Calculated properties

Within ωB97X-D3(BJ), the reactant complex of the gas-phase ligand exchange ZrCl4 + Zn(C2H5)2 → Zr(C2H5)Cl3 + Zn(C2H5)Cl (singlet) is found to have a Zn-Cl distance (bond that the reaction forms) of 2.72 Å and a Zn-Cl Mayer bond order (bond that the reaction forms) of 0.18. the reactant complex for gas-phase abstraction from ZnCl2 by SiCl3 to give ZnCl and SiCl4 (doublet spin state) was studied in ωB97X-D3(BJ), where its Zn-Cl distance (bond that the reaction breaks) equals 2.13 Å, its Zn-Cl Mayer bond order (bond that the reaction breaks) equals 0.97, its Si-Cl distance (bond that the reaction forms) equals 3.15 Å and its Si-Cl Mayer bond order (bond that the reaction forms) equals 0.11. Within ωB97X-D3(BJ), gaseous ZnCl(OSiH3) (name: chloro(siloxo)zinc) is found to have a Zn-Cl distance of 2.079 Å, a Zn-O distance of 1.756 Å and a Cl-Zn-O angle of 178 degrees. the gas-phase protolysis ZnCl2 + HN(CH3)2 → Zn(N(CH3)2)Cl + HCl was studied in ωB97X-D3(BJ), where its Zn-Cl distance (reacting bond in the first reactant) equals 2.08 Å, its Zn-Cl Mayer bond order (reacting bond in the first reactant) equals 1.10, its Hirshfeld charge on the Zn in the first reactant equals 0.56 e, its H-N distance (reacting bond in the second reactant) equals 1.01 Å and its H-N Mayer bond order (reacting bond in the second reactant) equals 0.98. gaseous ZnCl(NC4H8) (name: chloro(pyrrolidino)zinc) was studied in ωB97X-D3(BJ), where its Zn-Cl distance equals 2.093 Å, its Zn-N distance equals 1.799 Å and its Cl-Zn-N angle equals 177 degrees. the first-order saddle point on the gas-phase ligand-exchange pathway from MoCl4 + Zn(C2H5)2 to Mo(C2H5)Cl3 + Zn(C2H5)Cl (triplet pathway) was studied in ωB97X-D3(BJ), where its Zn-Cl distance (forming bond) equals 2.34 Å and its Zn-Cl Mayer bond order (forming bond) equals 0.53. Within ωB97X-D3(BJ), the product complex (PC) for the ligand exchange RhCl3(g) + Zn(C2H5)2(g) → Rh(C2H5)Cl2(g) + Zn(C2H5)Cl(g) (S = 0) is found to have a Zn-Cl distance (bond that the reaction forms) of 2.33 Å and a Zn-Cl Mayer bond order (bond that the reaction forms) of 0.49. Within ωB97X-D3(BJ), the activated complex in the gas-phase protolytic reaction between ZnCl2 and HCOOH that yields Zn(HCOO)Cl and HCl (singlet reaction channel) is found to have a Zn-Cl distance (breaking bond) of 2.53 Å, a Zn-Cl Mayer bond order (breaking bond) of 0.36, a H-O distance (breaking bond) of 1.76 Å, a H-O Mayer bond order (breaking bond) of 0.07, a Zn-O distance (forming bond) of 1.92 Å and a Zn-O Mayer bond order (forming bond) of 0.78. gaseous [ZnClBr]2 was studied in PBE0-D3(BJ), where its Zn-Cl distance (centre to ligand) equals 2.281 Å, its Zn-Br distance (centre to ligand) equals 2.224 Å, its intrinsic atomic orbital charge on the central Zn equals 1.33 e, its Bader charge on the central Zn equals 1.09 e and its distance between the two central atoms equals 3.112 Å. gaseous [ZnCl(OMe)]2 was studied in PBE0-D3(BJ), where its Zn-Cl distance (centre to ligand) equals 2.097 Å, its Zn-O distance (centre to ligand) equals 1.919 Å, its intrinsic atomic orbital charge on the central Zn equals 1.43 e, its Bader charge on the central Zn equals 1.24 e and its distance between the two central atoms equals 2.891 Å. Within ωB97X-D3(BJ), the gas-phase ligand exchange IrCl3 + Zn(C2H5)2 → Ir(C2H5)Cl2 + Zn(C2H5)Cl is found to have a Zn-Cl distance (new bond in the second product) of 2.11 Å, a Zn-Cl Mayer bond order (new bond in the second product) of 1.02 and a Hirshfeld charge on the Zn in the second product of 0.50 e. gaseous ZnCl2(OMe2)⁺ (doublet, cation of: dichloro(dimethyl ether)zinc) was studied in ωB97X-D3(BJ), where its Zn-Cl distance (center to ligand) equals 2.196 Å, its Zn-O distance equals 1.891 Å, its Cl-Zn-Cl angle equals 77 degrees, its smallest Cl-Zn-O angle equals 141 degrees and its largest Cl-Zn-O angle equals 142 degrees.